Computed values

Calculations on ordered PtS0.25Se1.5Te0.25 (space group P3m1) with rVV10 yield a bulk modulus B0 of 54 GPa.
With BLYP, we obtain for BeHg3S4 (space group P-43m) a bulk modulus B0 of 50 GPa.
Calculations on IrPtGe2Si2 (space group R-3m) with MACE-MPA-0 (machine-learned potential) yield a bulk modulus B0 of 153 GPa.
Calculations on Au7Pb (space group Fm-3m) with PET-OMat-S (machine-learned potential) yield a bulk modulus B0 of 105 GPa.